As in place of one Al atom in the top plane of the Al/Ir-terminated IrAl(110) surface by RPBE on rescaled rev-vdW-DF2 geometries (remark: the same calculation in rev-vdW-DF2 missed its lab check on pure metals) -> energy change on replacing one aluminum atom with arsenic drawn from gaseous AsH3 less 3/2 H2, the removed atom going to solid aluminum 0.44 eV, segregation energy relative to the equivalent site 4.4 Å below the surface (negative if this site is favored) -2.61 eV
substitutional Hf at the Si site 1.4 Å below the Si-terminated (011) surface of MnP-type RhSi, cell edges b₀ < a₀ < c₀ by BEEF-vdW on rescaled rev-vdW-DF2 geometries (remark: the same calculation in rev-vdW-DF2 missed its lab check on pure metals; a whole plane shifted sideways, so it may depend on the slab's size) -> formation energy of substitutional Hf on the Si site (referenced to the elemental solids) 1.05 eV